Calculated properties

Compound  Symmetry  Case  Method  50% thermal conductivity accumulation frequency at 100 nm grain size [cm^-1]  90% thermal conductivity accumulation frequency at 100 nm grain size [cm^-1]
GeSi  Pmma, orthorhombic  T = 600 K  r²SCAN  102  224